Calculated properties

| Formula | Case | Method | Remark | ¹⁷O quadrupolar coupling constant C_Q [MHz] |
|---|---|---|---|---|
| amorphous InGaZnO4 | O atom (bonded to 1 In and 2 Ga; 3.23 Å from the defect) at an O vacancy holding one H (charge +1; as H on metal; the missing O was bonded to 2 In and 1 Zn; nearest metals In at 2.0 Å, In at 2.2 Å, Zn at 2.6 Å, Ga at 3.4 Å and Ga at 3.6 Å) | LAK on r²SCAN geometries | such values missed their lab check; a learned potential made the glass; includes a lasting rearrangement of the glass | 4.98 |